First-principles data

GGA-PBE gives SnCd3Pt3Sb (space group Pm) (+1% isotropic strain within the (100) plane) a calculated Eg of 0.0 eV.
PBE+U predicts that Gd6Rh4Te15 (space group C2/m) has a calculated gap between occupied and unoccupied bands at the sampled k-points (may overestimate the band gap, reported as 0 below 0.1 eV) of 0.00 eV.
MS2 gives InScN2 (space group Pm) a calculated Eg of 1.8 eV.
GGA-PBEsol gives ScInY2O6 (space group R3) (-1% biaxial strain in the (10-10) plane) a volume per atom of 13 Å^3/atom.
SevenNet-l3i5 (machine-learned potential) gives Mg2PBr (space group P3m1) (-3.6% biaxial strain in the (0001) plane) a lowest optical phonon frequency at Γ (imaginary shown as negative) of 75.34 cm⁻¹.
DFT-LDA predicts that L10 titanium aluminide has a volume per atom of 15 Å^3/atom.
r²SCAN predicts that AlGaAsSb (space group Pmm2) has a lowest optical phonon frequency at Γ (imaginary shown as negative) of 74.56 cm⁻¹.
GGA-PBE gives WZrK2O6 (space group P4/mmm) (sheared by +3% between the [110] and [001] axes) a calculated Eg of 0.0 eV.